DFT results

| crystal | case | theory | spin population summed over all Hf atoms [electrons] | spin population summed over all O atoms [electrons] | spin population summed over all W atoms [electrons] |
|---|---|---|---|---|---|
| monoclinic hafnium oxide | interstitial tungsten atom, +3 charge state, S = 1/2, symmetry close to C1 | DFT-HSE06 | 0.10 | 0.27 | 0.62 |